First-principles data

| Formula | System | Method | Remark | Number of unpaired electrons (q = +3) | Number of unpaired electrons (q = +1) | Number of unpaired electrons (q = 0) | Number of unpaired electrons (q = -1) |
|---|---|---|---|---|---|---|---|
| alpha-Ge3N4 | Si dopant on a N site (Si(N)), crystallographic site 6c, frac. coords. [0.0, 0.68, 0.04] | r²SCAN with HSE06 band edges | further charges may be stable | 0.00 | 0.00 | 1 | 0.00 |